Calculated properties

zirconium (P6₃/mmc), (0001) intrinsic stacking fault with ...ABABCBCB... stacking, εzz = +3% (z ∥ plane normal), enthalpy at the corresponding fixed σzz
functional: LDA on r²SCAN geometries
remark: not checked against measurements
fault energy: 145 mJ/m²

aluminum arsenide (F-43m), anti-phase boundary on the (110) plane, hole-doped to 10×10²⁰ free carriers/cm³, after lateral sliding from ideal registry
functional: r2SCAN meta-GGA
remark: not checked against measurements
fault energy: 821 mJ/m²

germanium (Fd-3m), four-layer hexagonal inclusion on (111), for the two interfaces together
functional: LDA on r²SCAN geometries
remark: not checked against measurements
fault energy: 151 mJ/m²

TiAl (P4/mmm), coherent twin boundary on (111), under 2% compressive biaxial strain in the plane
functional: LDA on r²SCAN geometries
remark: not checked against measurements
fault energy: 83.3 mJ/m²

intrinsic-type stacking fault lying on (111) in substitutionally disordered ZB-Cd₀.₅Mg₀.₅Te, no segregation
functional: HSE06 on r²SCAN geometries
remark: the same calculation in r2SCAN missed its lab check
fault energy: 2.9 mJ/m²

indium(III) nitride (P6₃mc), prismatic SF lying in the (11-20) plane, displacement vector 1/2[1-101]
functional: LDA on r²SCAN geometries
remark: not checked against measurements
fault energy: 675 mJ/m²

(111) intrinsic stacking fault in a random fcc Ag₀.₂₅Au₀.₇₅ alloy, no segregation
functional: RPBE on r²SCAN geometries
remark: the same calculation in r2SCAN missed its lab check
fault energy: 28.4 mJ/m²

silicon carbide (P6₃mc), stacking fault denoted (3,2) in Zhdanov's notation, lying in the (0001) plane, 4H, Zhdanov sequence along the outward normal of the Si face
functional: LDA on r²SCAN geometries
remark: not checked against measurements
fault energy: 2.3 mJ/m²

InAs (P63mc), inversion domain boundary of the type IDB* on (11-20)
functional: r2SCAN meta-GGA
remark: not checked against measurements
fault energy: 179 mJ/m²

aluminum (Fm-3m), four-layer hexagonal inclusion on (111), for the two interfaces together
functional: r2SCAN meta-GGA
remark: not checked against measurements
fault energy: 353 mJ/m²
fault energy before relaxation: 362 mJ/m²

gallium(III) phosphide (P6₃mc), Holt IDB on the (10-10) plane, translated along the interface relative to the ideal geometry
functional: HSE06 on r²SCAN geometries
remark: not checked against measurements
fault energy: 555 mJ/m²

BAs (F-43m), coherent twin boundary on (111), a rotation twin
functional: PBEsol on r²SCAN geometries
remark: not checked against measurements
fault energy: -0.3 mJ/m²

AlSb (F-43m), intrinsic stacking fault on (111), under 2% tensile biaxial strain in the plane
functional: r2SCAN meta-GGA
remark: not checked against measurements
fault energy: 40.6 mJ/m²

Cu₃Au (Pm-3m), (111) superlattice intrinsic stacking fault, R = 1/3[-1-12], in-plane biaxial strain ε = +2%
functional: LDA on r²SCAN geometries
remark: the same calculation in r2SCAN missed its lab check
fault energy: 90.8 mJ/m²

cadmium selenide (P6₃mc), T2-type planar fault (I3) lying on (0001)
functional: PBEsol on r²SCAN geometries
remark: not checked against measurements
fault energy: -3.1 mJ/m²

hafnium (P6₃/mmc), four-layer cubic inclusion on (0001), for the two interfaces together
functional: LDA on r²SCAN geometries
remark: not checked against measurements
fault energy: 589 mJ/m²